Simulation summary

Q: What does r²SCAN give for an O atom (bonded to 2 In and 1 Ga; 3.70 Å from the defect) at interstitial H (charge -1; as a hydroxyl; nearest metals Ga at 2.5 Å, In at 2.6 Å, Zn at 2.6 Å, Zn at 3.0 Å and In at 3.1 Å) in a-In–Ga–Zn–O with cation ratio In:Ga:Zn = 3:2:1 (remark: not checked against measurements; a learned potential made the glass; it may ionize in a larger cell; metals trap two of the electrons, and in HSE06 such forms are almost never as stable as charge +1; includes a lasting rearrangement of the glass; without the cell's charged background, about 0.2 eV higher per unit of positive charge; with the core hole its sign may differ)?
A: The initial-state O 1s core-level shift (CLS) from the mean O binding energy in the defect-free film is 0.11 eV and the initial-state ΔBE(O 1s) vs. the same atom without the defect is 0.03 eV.

Task: estimate the r2SCAN with half a core hole result for an O atom (neighbours Zn at 1.97 Å (which has 4 O), Zn at 2.08 Å (4 O), In at 2.12 Å (5 O), In at 2.23 Å (6 O)) in a-InZnO (In:Zn = 2:1) (pristine, quenched model 6, 1 eV broadening, energies calibrated against the measured ZnO peak) (remark: not checked against measurements; a learned potential made the glass).
Answer: peak absorption cross section at the oxygen K edge (1st peak out of 3) 1.07 Mb, O K-edge XANES peak height (absolute cross section, 2nd of 3 peaks) 1.01 Mb and O K-edge absorption cross section at the 3rd of 3 peaks 0.55 Mb

Q: What does LAK on r2SCAN geometries give for a Zn atom (bonded to 4 O and 1 H; to 5 O without the defect; 2.10 Å from the defect) at an O vacancy holding one H (charge -1; as H on metal; the missing O was bonded to 1 In and 3 Zn; nearest metals Zn at 2.2 Å, Zn at 2.2 Å, Zn at 2.2 Å, In at 2.3 Å and Zn at 2.7 Å) in a-InZnO (In:Zn = 1:1) (remark: such values missed their lab check; a learned potential made the glass; it may ionize in a larger cell; metals trap two of the electrons, and in HSE06 such forms are almost never as stable as charge +1; the sign means little, as η is near 1)?
A: The ⁶⁷Zn C_Q is -28.4 MHz.

Q: What does r2SCAN+rVV10 give for a surface Sn atom (bonded to 5 O, and to F of the adsorbate; 1.4 Å below the adsorbate-free surface's top heavy atom) beside reacted MoF6 (split into F5Mo (on O and Sn) and F (on Sn)) on clean rutile SnO2(110) (surface concentration Γ = 0.78 nm⁻²) (remark: other products may be lower)?
A: The shortest Sn–O bond is 2.07 Å, the maximum Sn–O bond length is 2.10 Å and the d(Sn–F_ads) is 1.93 Å.

Task: estimate the optB88-vdW//rev-vdW-DF2 result for the reaction HfH(cyclo[CCHCHCHCH])CpCl* → HfH(cyclo[CCHCHCHCH])(Cp)* + Cl* on Hf/N-terminated HfN(100) (remark: this method puts whole depositions too far uphill).
Answer: surface reaction energy ΔE, each adsorbate in its own cell 0.11 eV

Task: estimate the r²SCAN result for a Ga atom (neighbours O at 1.86, 1.88, 1.94 and 2.30 Å; nearest metal Ga at 2.97 Å; 1.69 Å from the defect) with the most spin in its sphere at an O vacancy with one H 2.7 Å away (charge 0; as H on metal; the missing O was bonded to 1 In, 1 Ga and 2 Zn; the metals nearest to the vacant site are Ga at 1.7 Å, In at 2.0 Å, Zn at 2.8 Å, Zn at 3.0 Å and Zn at 3.0 Å) in a-In–Ga–Zn–O with cation ratio In:Ga:Zn = 3:1:2 (remark: a learned potential made the glass; it may ionize in a larger cell; this form is never the stable one in HSE06).
Answer: s-projected atomic spin population (PAW sphere) 0.094 electrons, α minus β p-electron population in the atom's PAW sphere 0.099 electrons and d-orbital spin population in the atom's PAW sphere 0.008 electrons

Task: estimate the r2SCAN+rVV10 result for a single Zr adatom on Ag(100).
Answer: energy change for site exchange with a surface atom -1.203 eV

Q: What does HISS give for (V_O + H) near the interface of polar-oriented GaN with overlying SiO2 (Ga-face (0001) GaN/a-SiO2 interface 1, 5.8 Å into the SiO2) (remark: one site in one model; not checked against measurements)?
A: The E_b(H) at constant q = 0 (vs. free H atom, E_b > 0 means bound) is 2.40 eV and the binding energy relative to an isolated H atom with the Fermi level at the conduction band minimum of GaN (positive = bound) is 3.44 eV.

Q: What does r²SCAN give for polar orthorhombic (Pca21) ZrO2 with Nd on 6.25% of the cation sites and compensating vacancies on 1.56% of the O sites ((001) film at 0% biaxial strain, one quasi-random Zr30Nd2O63 cell, uniform polarization reversal with the polar and spacer layers swapping roles) (remark: not checked against measurements)?
A: The ferroelectric switching barrier is 31.7 meV per formula unit, the E_reversed − E_initial (dopants fixed in place) is 21.5 meV per formula unit and the switched charge density along c divided by two (P_s) is 43.9 μC/cm².

Task: estimate the HSE06 result for an interfacial As dangling bond backed by three Ga, with H added, in HfO2/GaAs(110) (GaAs side of interface 2, the lower (110) face of GaAs against HfO2, 1.1 Å in) (remark: one site in one model; a lower structure may be missing; not checked against measurements).
Answer: hydrogen binding energy relative to the interstitial 6.4 Å inside GaAs, with the Fermi level at the valence band maximum of GaAs (positive if bound) 1.56 eV, hydrogen binding energy (> 0 if bound) relative to the interstitial 6.4 Å within GaAs, E_F at mid-gap of GaAs 1.68 eV and H trapping energy relative to the H interstitial 6.4 Å into GaAs (positive = bound), E_F = E_C of GaAs 0.68 eV

Task: estimate the TASK on r2SCAN geometries result for InAs (F-43m) with Al on 3.12% of the In sites (5.6×10²⁰ cm⁻³) (periodic array of neutral dopants, at the undoped r2SCAN+rVV10 lattice, no spin-orbit coupling) (remark: not checked against measurements).
Answer: number of itinerant carriers in the host bands per dopant 0.00

Task: estimate the DD-PBE0 on HSE06 geometries result for the B–Zr complex (B_Al–Zr_Al) in wurtzite aluminum nitride [P6_3mc, No. 186] (charge -1, spin 1, about Cs symmetry, nucleus: Al with 4 N at 1.90 to 1.91 Å, 2.97 Å from the atom with the most spin, mean of 2 alike) (remark: sensitive to the k-mesh; the isotropic part lacks core polarization).
Answer: isotropic component of the aluminum-27 hyperfine interaction 10.1 MHz and ²⁷Al dipolar hyperfine coupling b (A_∥ = a_iso + 2b) 3.68 MHz

Task: estimate the rev-vdW-DF2 result for CH3N(CH3)CH2C(CH2)O adsorbed on Ni/Si-terminated NiSi(010) (axes b < a < c).
Answer: smallest bond length between C of the adsorbate and Si of the surface 1.97 Å, smallest bond length between C of the adsorbate and Ni of the surface 2.12 Å, smallest bond length between O of the adsorbate and Si of the surface 1.66 Å, smallest bond length between N of the adsorbate and Si of the surface 2.12 Å, longest C-C bond length in the adsorbate 1.53 Å and C–O bond distance in the adsorbate 1.44 Å

Task: estimate the RPBE//r2SCAN+rVV10 result for the etch step *AlF3 + *O + HF(g) + HF(g) → *AlF3-F + *O-H + HF(g), where F is shared with Al (HF splitting its H-F bond over AlF3 and O, with a second HF as the proton's relay) on fluorinated α-Al2O3(1-102), with 8.2 terminal F and 8.2 bridging F per nm² (A = 1.22 nm² per surface cell) (remark: not checked against measurements; the surface is metastable, as it has a lower form).
Answer: reaction energy from the separated reactants to the separated products -0.78 eV

Task: estimate the result of a mean-field microkinetic model on rev-vdW-DF2 (worse than guessing on published processes) for thermal ALD of W on W(110) from WH2Cp2, then HI, then H2 (doses: 10 Pa for 2 s then 100 Pa for 10 s then 100 Pa for 10 s, with 5 s purges) (remark: this model missed its lab check; the precursor already loosens a ligand as it lands; the model has no sink for the precursor's carbon, so any that stays limits growth; no growth of W, with solid C favoured; that may be false, as this functional puts deposition too far uphill).
Answer: net number of W atoms deposited per unit area per cycle at 100 °C 0.00 atoms/nm² and net number of W atoms deposited per unit area per cycle at 200 °C 0.00 atoms/nm²

Q: What does r2SCAN+rVV10 give for the reaction O-Hf(OtBu)3* + H2O → O-Hf(OH)(OtBu)2* + tBuOH (co-reactant's ligand exchange; following O-H* + Hf(OtBu)4 → O-Hf(OtBu)3* + tBuOH; the grafted Hf is bonded to two O of the surface) on monoclinic HfO2(-111) with hydroxyl coverages of 2.3 OH/nm² (terminal) and 2.3 OH/nm² (bridging) (lateral cell area of 1.31 nm²) (remark: this method missed its lab check on barriers; a higher saddle may lie on the way; the barrier may be largely the molecule's release from another site; the saddle may be that of another motion)?
A: The activation energy with respect to the adsorbed reactant is 1.42 eV, the transition state energy with respect to the isolated reactants is 0.05 eV and the reverse barrier height with respect to the products in their adsorbed state is 1.55 eV.

Task: estimate the PBEsol on rescaled r2SCAN geometries result for an interstitial Ar atom in Ti2AlC [P6_3/mmc, No. 194] (favoured position for Ar, neighbours 2 Ti and 3 Al, strong Al relaxation off the ideal lattice, isolated Ar atom as reference) (remark: not checked against measurements).
Answer: heat of solution without zero-point correction 5.50 eV and solution energy E_sol with r²SCAN ZPE 5.54 eV

Task: estimate the r2SCAN+rVV10 result for a shorted capacitor of wurtzite Al0.67Sc0.33N (0001) between Ti-ended TiN(111) electrodes (8 cation planes thick, ordered alloy with zigzag chains of the rarer cation, rock-salt TiN strained to fit the film, abrupt single-domain model, polarized from bottom to top, with one added N atom in the layer of cation plane 6 from the bottom, one per 55 Å², neutral cell, planes counted from the interface that the polarization points away from) (remark: not checked against measurements; the electrode is strained by up to 5.6%).
Answer: electronic density of states D(E_F) in cation layer 7 0.0095 per eV per cation and electronic density of states D(E_F) in cation layer 8 0.038 per eV per cation

Task: estimate the r2SCAN with semicore states result for an O atom (bonded to 1 Ga and 2 Zn at 1.80 to 1.92 Å) in a-In–Ga–Zn–O with cation ratio In:Ga:Zn = 1:1:2 (non-defective cell, melt-quench realization 8) (remark: such values missed their lab check; a learned potential made the glass).
Answer: ¹⁷O quadrupolar coupling constant C_Q 4.78 MHz

Q: What does PBEsol ΔSCF on r2SCAN+rVV10 geometries give for a surface Ta atom (bonded to 10 Ta, and to Al of the adsorbate; level with the adsorbate-free surface's top heavy atom; one of 2 alike) beside the adsorbed product of the step AlMe2* → AlMe* + Me* (earlier: AlMe3 monomer dissociates at its bond to Me) on bare Ta(110) surface (surface concentration Γ = 0.81 nm⁻²) (remark: its lab check passed, but had no case like this; the product may have lower forms)?
A: The Ta 4f7/2 binding energy (referenced to the Fermi level, calibrated to one measured line) is 21.66 eV and the ΔE_B(Ta 4f7/2) relative to the substrate line is 0.10 eV.

Q: What does B3LYP-D4/C-PCM with no outer waters give for the water-solvated [Pt(C2H3O2)(OH)(H2O)2] complex (square planar, singlet, ligand bound by 1 carboxyl O; ligand, in any protonation state: acetate)?
A: The highest harmonic vibrational frequency is 3783 cm^-1.

Task: estimate the HSE06 (partly with r2SCAN force constants) + T-matrix and Boltzmann transport result for a Mn atom occupying a Zn lattice site in wurtzite zinc oxide (neutral charge state, spin moment 5 μ_B, defect density 1×10²⁰ cm⁻³) (remark: the same calculation in r2SCAN missed its lab check; leaves out scattering by the defect's spin or reorientation).
Answer: average phonon-defect relaxation rate 1/τ at 1.5 THz, force-constant change only 0.25 ns⁻¹, average phonon-defect relaxation rate 1/τ at 2 THz, force-constant change only 0.85 ns⁻¹, average phonon-defect relaxation rate 1/τ at 3 THz, force-constant change only 12 ns⁻¹ and average phonon-defect relaxation rate 1/τ at 4 THz, force-constant change only 7.0 ns⁻¹

Q: What does r²SCAN give for an In atom (with a share of the trapped electrons; neighbours O at 2.25, 2.26, 2.28 and 2.28 Å; nearest metal Ga at 2.93 Å; 4.62 Å from the defect) at interstitial H (charge -1; as a hydroxyl; nearest metals Ga at 2.4 Å, In at 2.7 Å, Ga at 3.0 Å, Ga at 3.3 Å and Ga at 3.4 Å) in a-In–Ga–Zn–O with cation ratio In:Ga:Zn = 1:4:1 (remark: a learned potential made the glass; metals trap two of the electrons, and in HSE06 such forms are almost never as stable as charge +1; includes a lasting rearrangement of the glass)?
A: The Δn_s in the atomic sphere relative to the same atom without the defect is 0.15.

Q: What does LC-ωPBE-D3(BJ)/SMD//B3LYP-D4 give for the aqueous cleavage of the Si-O bond of Si-OH at a corner of the cube Si8O12, whose other corners bear H (a cluster model of SiO2) by water (helped by H3PO4) (extra explicit waters: 3, etchant: 1 M, mechanism: associative) (remark: this method missed its lab check; the change with temperature is unreliable)?
A: The common logarithm of the transition-state theory (TST) rate per bond per second in 1 molar etchant at 80 °C is -0.7 and the common logarithm of the transition-state theory (TST) rate per bond per second in 1 molar etchant at 160 °C is -0.3.

Q: What does rev-vdW-DF2 give for CH3CH2O adsorbed on Rh(111) precovered with 1.9 (EtCp) per nm² (1.57 nm² cell)?
A: The smallest bond length between O of the adsorbate and Rh of the surface is 2.14 Å, the C–H bond distance in the adsorbate is 1.10 Å, the C–C bond distance in the adsorbate is 1.52 Å and the C–O bond distance in the adsorbate is 1.43 Å.

Q: What does PBEsol give for the polar Pca2₁ phase of Hf0.5Zr0.5O2 with 6.25 cat.% Ge and 6.25 cat.% Ce (unstressed, one Hf14Zr14Ge2Ce2O64 special quasi-random structure, single-domain, long axis labelled 1, positive 3 along the polarization relative to the fluorite parent phase) (remark: not checked against measurements)?
A: The elastic tensor component C11 is 298 GPa, the elastic tensor component C22 is 362 GPa, the elastic tensor component C33 is 366 GPa, the elastic tensor component C23 is 132 GPa, the elastic tensor component C13 is 104 GPa and the elastic tensor component C12 is 120 GPa.

Task: estimate the G0W0@ωB97X-D3(BJ)//ωB97X-D3(BJ) result for gaseous TeOF2 (name: difluorooxotellurium) (remark: not checked against measurements).
Answer: binding energy of occupied level 2 counted down from the HOMO, degenerate levels counted once 12.1 eV, binding energy of occupied level 3 counted down from the HOMO, degenerate levels counted once 12.9 eV, binding energy of occupied level 4 counted down from the HOMO, degenerate levels counted once 15.3 eV, binding energy of occupied level 5 counted down from the HOMO, degenerate levels counted once 15.4 eV, binding energy of occupied level 6 counted down from the HOMO, degenerate levels counted once 15.8 eV and binding energy of occupied level 7 counted down from the HOMO, degenerate levels counted once 16.4 eV

Task: estimate the r2SCAN+rVV10 result for polar orthorhombic (Pca21) Hf0.5Zr0.5O2 with Al on 6.25% of the cation sites and H on 3.12% of the anion sites (stress-free, one quasi-random Hf15Zr15Al2O62H2 cell, lowest unconstrained path found for polarization reversal in 32 formula units) (remark: not checked against measurements).
Answer: ferroelectric switching barrier 42.3 meV per formula unit

Q: What does RPBE give for diffusion of the pair of substitutional Mo and a vacancy on Ti sites along the (131) twin boundary in C54 TiSi2 (a < b < c) (remark: not checked against measurements)?
A: The E_segr vs the same defect in bulk TiSi2 (<0 = bound) is -1.02 eV.

Q: What does harmonic transition-state theory on optB88-vdW//rev-vdW-DF2 give for scission of surface-bound Pt(PF3)2 into surface-bound Pt(PF3) and PF3 on Pt(111) (remark: the same calculation in rev-vdW-DF2 missed its lab check on barriers; the barrier may be far too high, as the top wasn't joined to the reactant; no saddle, as the path falls straight to the products)?
A: The 200 °C forward rate constant, log10(k/s⁻¹) is 8.3, the 300 °C forward rate constant, log10(k/s⁻¹) is 8.9, the 400 °C forward rate constant, log10(k/s⁻¹) is 9.3 and the log10 of the backward rate constant in site⁻¹ s⁻¹ at 300 °C and unit coverages is 8.5.

Task: estimate the HSE06-D3(BJ)//r2SCAN+rVV10 result for the etch step (*N)SiF3 + HF(g) + HF(g) → *NH + HF(g) + SiF4(g) (HF breaking the last Si-N back bond, with a second HF as the proton's relay; once the site has reacted with 2 HF; the site also has a dative bond to *NH2) on β-Si3N4(10-10) with 4.5 NH2 and 4.5 NH per nm² (1.32 nm² cell) (remark: not checked against measurements).
Answer: reaction energy from separated reactants to separated products -0.26 eV

Task: estimate the HSE06 (relaxed in HSE06) result for one added water molecule, intact or split into two hydroxyls, in amorphous Ga-Zn oxide (Ga:Zn = 1:2) (at a site beside a void where it rests at charge 0 as two hydroxyls, with O bonded to Ga at 1.90 Å, Zn at 2.03 Å, Zn at 2.44 Å, and O bonded to Zn at 1.99 Å, Zn at 2.05 Å, Zn at 2.36 Å, Fermi level at the conduction band minimum, against water vapour) (remark: a learned potential made the glass; not checked against measurements, and a related check on crystals missed; without dispersion; one site in one model).
Answer: E_form, charge state 0 -0.60 eV